Simulation summary

formula & case & method & remark & result \\
\hline
gas-phase abstraction Co(Me-amd)2 + H → Co(CH3NC(CH2)NCH3)(Me-amd) + H2 & Me-amd: N,N'-dimethylacetamidinate & ωB97M-V//ωB97X-D3(BJ) & this method missed its lab check on activation energies & activation enthalpy at 298 K (from separated reactants, quintet path) 33.8 kJ/mol \\
metathesis reaction Ti(CH₃)Cl₃ + AlCl₃ → TiCl₄ + Al(CH₃)Cl₂ in the gas phase & - & PBE0-D3(BJ)//ωB97X-D3(BJ) & not checked against measurements & enthalpy of the singlet transition state relative to the separated reactants at 298 K -6.5 kJ/mol \\
reaction MoI₄(g) + SiHCl₃(g) → Mo(SiCl₃)I₃(g) + HI(g) & - & ωB97M-V//ωB97X-D3(BJ) (ωB97X-V for some structures) & not checked against measurements & H(TS) − H(separated reactants) at 298 K on the triplet (S = 1) surface 132.2 kJ/mol \\
ligand-exchange reaction (cod)PtH(CH₃) + BH₃ → (cod)PtH₂ + BH₂CH₃ in the gas phase & cod: 1,5-cyclooctadiene & ωB97M-V//ωB97X-D3(BJ) & not checked against measurements & enthalpy of the singlet transition state relative to the separated reactants at 298 K -20.8 kJ/mol \\
bimolecular oxidative-addition reaction between MoBr₄(g) and CH₄(g) producing MoH(CH₃)Br₄(g) & - & CCSD(T)//ωB97X-D3(BJ) & the same calculation in ωB97M-V missed its lab check on activation energies; its basis overbinds saddles with such heavy atoms, so the barrier is probably too low & enthalpy of the singlet transition state relative to the separated reactants at 298 K 188.4 kJ/mol \\
protonolysis reaction RuCl₃F(g) + HF(g) → RuCl₂F₂(g) + HCl(g) & - & PBE0-D3(BJ)//ωB97X-D3(BJ) & the same calculation in ωB97M-V missed its lab check on activation energies; a ground state's spin is unsure; spin-contaminated & enthalpy of the singlet transition state relative to the separated reactants at 298 K 40.6 kJ/mol \\
gas-phase metathesis SiH(CH₃)₂(N(CH₃)₂) + SiH₄ → SiH₂(CH₃)(N(CH₃)₂) + SiH₃CH₃ & - & ωB97M-V//ωB97X-D3(BJ) & not checked against measurements & enthalpy of the singlet transition state relative to the separated reactants at 298 K 257.7 kJ/mol \\
protonolysis channel of the gas-phase ZrCl₄ + HN(CH₃)₂ reaction leading to Zr(N(CH₃)₂)Cl₃ + HCl & - & CCSD(T)//ωB97X-D3(BJ) & the same calculation in ωB97M-V missed its lab check on activation energies; the saddle lies below the separated products; its basis overbinds saddles with such heavy atoms, so the barrier is probably too low & enthalpy of the singlet transition state relative to the separated reactants at 298 K 49.3 kJ/mol \\
protonolysis reaction Sn(CH₃)(NH₂)₃(g) + NH₃(g) → Sn(NH₂)₄(g) + CH₄(g) & - & ωB97M-V//ωB97X-D3(BJ) & this method missed its lab check on activation energies & enthalpy of the singlet transition state relative to the separated reactants at 298 K 150.3 kJ/mol \\
metathesis reaction BH₂CH₃ + SiH₄ → BH₃ + SiH₃CH₃ in the gas phase & - & ωB97M-V//ωB97X-D3(BJ) & not checked against measurements & enthalpy of the singlet transition state relative to the separated reactants at 298 K 69.2 kJ/mol \\
vapor-phase SiF₂ insertion into a bond of RuOF₄ producing RuO(SiF₃)F₃ & - & ωB97M-V//ωB97X-D3(BJ) (ωB97X-V for some structures) & this method missed its lab check on activation energies & enthalpy of the singlet transition state relative to the separated reactants at 298 K 0.0 kJ/mol \\
gas-phase silylation Ti(CH3)2Cp2 + Si2H6 → Ti(SiH3)(CH3)Cp2 + SiH3CH3 & - & PW6B95-D3(BJ)//ωB97X-D3(BJ) & not checked against measurements; part of the path wasn't followed, so the barrier may be higher & enthalpy of the singlet transition state relative to the separated reactants at 298 K 175.0 kJ/mol \\
protonolysis reaction TiI₄(g) + HBr(g) → TiBrI₃(g) + HI(g) & - & CCSD(T)//ωB97X-D3(BJ) & the same calculation in ωB97M-V missed its lab check on activation energies; its basis overbinds saddles with such heavy atoms, so the barrier is probably too low & enthalpy of the singlet transition state relative to the separated reactants at 298 K 54.6 kJ/mol \\
the gas-phase ligand exchange GaF3 + GeH4 → GaHF2 + GeH3F & - & CCSD(T)//ωB97X-D3(BJ) & not checked against measurements; its basis overbinds saddles with such heavy atoms, so the barrier is probably too low & enthalpy of the singlet transition state relative to the separated reactants at 298 K 30.0 kJ/mol \\
protonolysis reaction SiH₂I₂(g) + CH₃C(O)OH(g) → SiH₂IOC(CH₃)(O)(g) + HI(g) & - & r2SCAN-D4//ωB97X-D3(BJ) & the same calculation in ωB97M-V missed its lab check on activation energies & enthalpy of the singlet transition state relative to the separated reactants at 298 K 35.3 kJ/mol \\
the gas-phase protolysis GeCl3OH + H2O → GeCl2(OH)2 + HCl & - & r2SCAN-D4//ωB97X-D3(BJ) & the same calculation in ωB97M-V missed its lab check on activation energies & enthalpy of the singlet transition state relative to the separated reactants at 298 K 53.2 kJ/mol \\
gas-phase reaction between Si(CH₃)₄ and NH₂ yielding Si(CH₂)(CH₃)₃ and NH₃ by abstraction & - & CCSD(T)//ωB97X-D3(BJ) & the same calculation in ωB97M-V missed its lab check on activation energies & enthalpy of activation at 298 K (doublet pathway, from separated reactants) 34.4 kJ/mol \\
gas-phase reaction NiHBr → Ni + HBr & - & CCSD(T)//PBE0-D3(BJ) & not checked against measurements; the saddle lies below the separated products; the program warned about an electronic state & enthalpy of activation at 298 K (one step) 176.7 kJ/mol \\
protonolysis reaction TiBr₃I(g) + HI(g) → TiBr₂I₂(g) + HBr(g) & - & r2SCAN-D4//ωB97X-D3(BJ) & the same calculation in ωB97M-V missed its lab check on activation energies & enthalpy of the singlet transition state relative to the separated reactants at 298 K 50.7 kJ/mol \\
the gas-phase ligand exchange Mo((CH3)3CN)2(N(CH3)2)2 + SiH(CH3)3 → MoH((CH3)3CN)2(N(CH3)2) + Si(CH3)3(N(CH3)2) & - & PW6B95-D3(BJ)//ωB97X-D3(BJ) & not checked against measurements & enthalpy of the singlet transition state relative to the separated reactants at 298 K 52.8 kJ/mol \\
gas-phase reaction MoCp2 + Si(OH)(NH2)3 → MoH(OSi(NH2)3)Cp2 & second reactant: a molecular model of a silanol on nitride; surface modeled: silicon nitride & ωB97M-V//ωB97X-D3(BJ) & not checked against measurements & H(TS) − H(separated reactants) at 298 K on the triplet (S = 1) surface 117.3 kJ/mol \\
Rh(C₂H₄)(acac) + H₂S → RhH(C₂H₄)(acac)(SH) (gas phase, oxidative addition) & acac: acetylacetonate & PW6B95-D3(BJ)//ωB97X-D3(BJ) & the same calculation in ωB97M-V missed its lab check on activation energies & enthalpy of the singlet transition state relative to the separated reactants at 298 K -95.3 kJ/mol \\
gas-phase insertion WH2Cp2 + GeH2 → WH(GeH3)Cp2 & - & PBE0-D3(BJ)//ωB97X-D3(BJ) & the same calculation in ωB97M-V missed its lab check on activation energies & enthalpy of the singlet transition state relative to the separated reactants at 298 K -57.3 kJ/mol \\
the gas-phase protolysis Mo((CH3)3CN)2(N(CH3)2)2 + CH3OH → Mo((CH3)3CN)2(N(CH3)2)(CH3O) + HN(CH3)2 & - & PW6B95-D3(BJ)//ωB97X-D3(BJ) & the same calculation in ωB97M-V missed its lab check on activation energies & enthalpy of the singlet transition state relative to the separated reactants at 298 K 5.8 kJ/mol \\
the gas-phase addition Ta((CH3)3CN)(N(CH3)2)3 + SiH4 → Ta((CH3)3CNH)(N(CH3)2)3(SiH3) & - & PW6B95-D3(BJ)//ωB97X-D3(BJ) & not checked against measurements & enthalpy of the singlet transition state relative to the separated reactants at 298 K 111.9 kJ/mol \\
protonolysis channel of the gas-phase Ga(CH₃)₃ + CH₃C(O)OH reaction leading to Ga(CH₃C(O)O)(CH₃)₂ + CH₄ & - & PW6B95-D3(BJ)//ωB97X-D3(BJ) & the same calculation in ωB97M-V missed its lab check on activation energies & enthalpy of the singlet transition state relative to the separated reactants at 298 K -26.6 kJ/mol \\
gas-phase metathesis of ReCl₅ with SiH₃N(CH₃)₂ to form Re(N(CH₃)₂)Cl₄ and SiH₃Cl & - & r2SCAN-D4//ωB97X-D3(BJ) & not checked against measurements; strong spin-orbit coupling is left out & H(TS) − H(separated reactants) at 298 K on the triplet (S = 1) surface -10.2 kJ/mol \\
protonolysis reaction W(OH)₃Cl₃(g) + H₂O(g) → W(OH)₄Cl₂(g) + HCl(g) & - & PW6B95-D3(BJ)//ωB97X-D3(BJ) & the same calculation in ωB97M-V missed its lab check on activation energies; a lower saddle may exist & enthalpy of the singlet transition state relative to the separated reactants at 298 K 54.4 kJ/mol \\
metathesis reaction HfH(CH₃O)₃ + SiH₄ → HfH₂(CH₃O)₂ + SiH₃OCH₃ in the gas phase & - & PBE0-D3(BJ)//ωB97X-D3(BJ) & not checked against measurements; the saddle lies below the separated products & enthalpy of the singlet transition state relative to the separated reactants at 298 K 43.3 kJ/mol \\
the gas-phase protolysis WH(O)2Cl + H2 → WH2(O)2 + HCl & - & ωB97M-V//ωB97X-D3(BJ) & this method missed its lab check on activation energies; the saddle lies below the separated products & enthalpy of the singlet transition state relative to the separated reactants at 298 K 133.2 kJ/mol \\
the gas-phase protolysis Al(CH3CH(CH3)O)(CH3)2 + CH3OH → Al(CH3O)(CH3)2 + CH3CH(CH3)OH & - & PBE0-D3(BJ)//ωB97X-D3(BJ) & the same calculation in ωB97M-V missed its lab check on activation energies; the saddle lies below the separated products & enthalpy of the singlet transition state relative to the separated reactants at 298 K -69.8 kJ/mol \\
gas-phase insertion SiH(N(CH3)2)3 + SiF2 → CH3N(CH3)Si(N(CH3)2)(SiHF2)N(CH3)CH3 & - & PW6B95-D3(BJ)//ωB97X-D3(BJ) & the same calculation in ωB97M-V missed its lab check on activation energies & enthalpy of the singlet transition state relative to the separated reactants at 298 K 59.5 kJ/mol \\